## rhombohedral Th2CSb (R-3m)
r2SCAN+rVV10 results
net magnetic moment: 0.00 μB/atom

## hexagonal Mn2AlC (P6_3/mmc)
r²SCAN results
net magnetic moment: 0.00 μB/atom

## BaBiInWO6 (P21/m)
r²SCAN results
net magnetic moment: 0.00 μB/atom

## tetragonal La2SnSb2Te3 (P4/nmm)
GGA-PBEsol results
net magnetic moment: 0.00 μB/atom

## Ni9Al8Si8 (F-43m)
r²SCAN results
net magnetic moment: 0.00 μB/atom

## orthorhombic ordered Ge0.25Si0.75C (Pmn2_1)
r2SCAN+rVV10 results
net magnetic moment: 0.00 μB/atom

## tetragonal NaCa2NTe (P4/mmm)
GGA-PBEsol results
net magnetic moment: 0.00 μB/atom

## monoclinic Bi4As3Se (Pm)
r2SCAN+rVV10 results
net magnetic moment: 0.00 μB/atom